Computed values

Task: estimate the RPA+ on HSE06's orbitals result for Mo migration by the interstitial mechanism in AlAs (zinc-blende, charge 0) (remark: At the highest saddle the closed shell isn't the lowest electronic state; If the spin changes on the way, to 4 unpaired electrons, the barrier in r2SCAN could be as low as 2.25 eV; If the spin changes on the way, to 4 unpaired electrons, the barrier in HSE06 could be as low as 2.22 eV; If the spin changes on the way, to 2 unpaired electrons, the barrier in r2SCAN in the smaller cell could be as low as 2.72 eV).
Answer: migration barrier (in all three dimensions) 3.18 eV